First-principles data

formula & space group & case & method & remark & result \\
\hline
a free-standing (100) film of 8 cation layers cut from tetragonal (P42/nmc) ZrO2 & - & indexed on a 3.6 × 3.6 × 5.2 Å cell, at +1.5% biaxial strain, bare & r²SCAN+rVV10 & not checked against measurements; it may have no barrier to the lower form; only metastable; the k-mesh can miss a band edge & ionisation potential averaged over the two faces 6.22 eV; χ (mean of both faces) 2.51 eV; computed bandgap (counting any surface states) 3.71 eV \\
monoclinic hafnium oxide & - & point defect Au_i, total spin moment of 0 μB in the +1 charge state and 1 μB in the 0 charge state & HISS & one charge is never the lowest (negative U); the host also self-traps holes; such values missed their lab check & vertical optical emission energy, defect to valence band, charge 0 before capture 3.57 eV; E_abs for hole photoemission to the valence band from q = +1 (vertical) 6.12 eV \\
C40 VSi2(0001) / 4 atomic planes of hcp Ru(0001) / C40 VSi2(0001) junction & - & bottom layer first, 1, 3 and 1 surface cells matched in that order, strain at most 2.2%, close-packed rows parallel & GGA-PBEsol & the same calculation in r2SCAN missed its lab check; an idealized interface & Wa(Ru/top VSi2) 5.25 J m⁻² \\
reaction 3 IrCl(CO)3(g) + 13 SiH2I2(g) → Ir3Si5(s) + 13/2 SiI4(g) + 3/2 SiCl2(g) + 9 CO(g) + 13 H2(g) & - & - & r²SCAN+rVV10//rev-vdW-DF2 & this method missed its lab check, putting depositions too far uphill & ΔEel for the reaction 0.39 eV; reaction free energy ΔG(T = 200 °C, pi = 1 bar for each gas) -7.40 eV; reaction free energy ΔG(T = 300 °C, pi = 1 bar for each gas) -8.83 eV; reaction free energy ΔG(T = 400 °C, pi = 1 bar for each gas) -10.27 eV \\
Pt (platinum) & Fm-3m & Fe substituting for Pt at an intrinsic stacking fault (ISF) on (111) & r2SCAN meta-GGA & not checked against measurements; this method probably overstates the magnetism & segregation energy at the site closest to the fault plane (negative = bound) 0.031 eV; ΔE_seg (most favorable site near the fault, negative = segregation favored) -0.033 eV \\
a-InGaZnO4 cooled at a rate of 270 × 10¹² K/s & - & Zn atom (with a share of the trapped electrons; neighbours O at 2.06, 2.10 and 2.24 Å; nearest metal Zn at 2.57 Å; 1.67 Å from the defect) at an O vacancy (charge 0; the missing O was bonded to 1 In and 2 Zn; nearest metals Zn at 1.7 Å, Zn at 1.7 Å, In at 2.5 Å, Ga at 3.6 Å and Zn at 3.6 Å) & r2SCAN meta-GGA & a learned potential made the glass & additional s electron count in the atom's sphere compared with its defect-free value 0.09 \\
CH3NH adsorbate on Al3Ta(110), Al-terminated & - & - & rev-vdW-DF2 & - & shortest adsorbate-to-substrate N–Al bond distance 2.00 angstrom; C–H bond length in the adsorbate 1.10 angstrom; C–N bond length in the adsorbate 1.48 angstrom; N–H bond length in the adsorbate 1.03 angstrom \\
gas-phase dissociation OtBu⁺ (rearranged) → Me2CO + CH3⁺ & - & parent molecule: tert-butoxyl radical & ωB97M-V//ωB97X-D3(BJ) & not checked against measurements & energy change on dissociation at 0 K 4.02 eV \\
Pt/1H-WSe2 free-standing monolayer with two adjacent top-face Se monovacancies (one Pt atom) & - & - & rev-vdW-DF2 on r²SCAN+rVV10 geometries & the same calculation in r2SCAN+rVV10 missed its lab check; the path crosses beside the opening & transition-state energy relative to the isolated atom, for passage through the sheet -1.68 eV; ETS for penetration vs. adatom on the pristine sheet 0.98 eV \\
gas-phase dissociation MoCpMe(CO) → MoCpMe + CO & - & - & PBE0-D3(BJ)//ωB97X-D3(BJ) & not checked against measurements; a ground state's spin is unsure & bond dissociation energy D_0 1.75 eV \\
thiophene adsorbed on TiN(111), with a full layer of O in the places of the next N, and H on one O in three & - & coverage 1.08 per nm², intact & vdW-DF2 & not checked against measurements; an idealized termination & adsorption energy, negative when adsorption is favourable -0.45 eV \\
(3NH2 + NH3)/AlN(0001) with one adsorbate on each top-layer Al & - & Cl atom (bonded to Al of the surface; accepting 4 H bonds from N) of reacted SiCl4 (split into Cl3H2NSi (with NH2 from the slab, with no bond to the surface) and Cl (on Al)), coverage 1.00 × 10¹⁴ cm⁻² & r²SCAN+rVV10 & the slab has an unscreened polarization field; other products may be lower & length of the Cl-Al bond to the substrate 2.22 angstrom; minimum H-to-acceptor distance in H-bonds accepted from nitrogen donors 2.28 angstrom; Δz above the uppermost heavy atom of the adsorbate-free surface 0.3 angstrom \\
Ruddlesden-Popper phase Ca2SnO4 & - & stress-free, space group Pbca & r²SCAN+rVV10 & not checked against measurements & mean calcium–ligand distance 2.355 angstrom; shortest Ca–ligand distance 2.246 angstrom; effective CN of Ca atoms 5.4; largest calcium shift from the ideal position 0.37 angstrom; mean tin–ligand distance 2.071 angstrom; shortest Sn–ligand distance 2.040 angstrom \\
gas-phase TS connecting the reactants CH3CH2SH and SiCl(OSiH3)3 with the products HCl and Si(OSiH3)3(SCH2CH3) & - & singlet path; second reactant: a molecular model of a chloride; surface modeled: silica & ωB97X-D3(BJ) & - & interatomic distance R(Si-S) of the incipient bond 2.24 angstrom; Mayer bond order of the forming Si-S bond 0.80 \\
low-cristobalite SiO2 (101) facet terminated by single silanols at 4.9/nm² & - & surface O atom (bonded to Si, and to Hf of the adsorbate; 0.4 Å below the adsorbate-free surface's top heavy atom) beside the adsorbed product of the step Hf-O-H* + Hf(NMe2)4 → Hf-O-Hf(NMe2)3* + HNMe2 (earlier: HfCl4 binds at O-H and loses Cl as HCl, then H2O replaces the grafted group's Cl with OH, releasing HCl (three times)), coverage 0.61 × 10¹⁴ cm⁻² & PBEsol ΔSCF on r²SCAN+rVV10 geometries & its lab check passed, but had no case like this; the product may have lower forms & O 1s XPS binding energy referred to the vacuum level of the surface before adsorption and calibrated to a single measured peak 537.01 eV; O 1s CLS relative to the substrate component -0.93 eV \\
gas-phase reaction In(OMe)3 + H2S → In(OMe)2(SH) + MeOH & - & - & ωB97M-V//PBE0-D3(BJ) & not checked against measurements; the reactants first form a complex; the barrier from the reactants' complex may be much higher & single-step enthalpy of the transition state relative to separated reactants at 298 K -45.0 kJ mol⁻¹; single-step activation free energy from separated reactants at 298 K and 1 bar 1 kJ mol⁻¹; single-step activation free energy from separated reactants at 500 K and 1 bar 32 kJ mol⁻¹; single-step activation free energy from separated reactants at 700 K and 1 bar 63 kJ mol⁻¹ \\